Computed values

Within DD-RSH-CAM, Cd2HgZnSe4 in P3m1 (on the lattice of Cd2HgZnS4) is found to have a theoretical smallest direct gap of 1.756 eV.
LaGaF6 in R-3, #148 (at the lattice parameters of LaRhF6) was studied in hybrid DFT (HSE06), where its theoretical smallest direct gap equals 9.086 eV.
CdIn2Te2Se2 in C2, #5 was studied in HSE12, where its theoretical smallest direct gap equals 1.797 eV.
ruthenium ditelluride in Pa-3, #205 (P = 2 GPa) was studied in hybrid DFT (HSE06), where its theoretical smallest direct gap equals 1.003 eV.
Within SCAN, BaB2PbO6 in R-3, #148 (under biaxial strain of +2% in the (10-10) plane) is found to have a theoretical smallest direct gap of 2.788 eV.
Within TPSSh, CuTlI4 in I-4, #82 is found to have a theoretical smallest direct gap of 1.052 eV.
Within hybrid DFT (HSE06), Ga3As2Sb in Cmc21, #36 is found to have a theoretical smallest direct gap of 0.850 eV.
Within M06-SX, Sr3Sc2O6 in I4/mmm is found to have a theoretical smallest direct gap of 4.072 eV.
tetragonal CHN in I4mm, #107 (P = 4.5 GPa) was studied in DD-RSH-CAM, where its theoretical smallest direct gap equals 9.931 eV.
MgO in P3m1 was studied in DFT-PBEsol, where its theoretical smallest direct gap equals 3.434 eV. Measurements on MgO (Fm-3m) find a band gap of 7.8 eV (direct).
magnesium pyrovanadate in C2/m, #12 was studied in optB86b-vdW+U, where its theoretical smallest direct gap equals 2.696 eV.
Within HSE06+D3(BJ), Sn2PtS4Se2 in P3m1, #156 (at the lattice parameters of Ti2PtS4Se2) is found to have a theoretical smallest direct gap of 1.959 eV.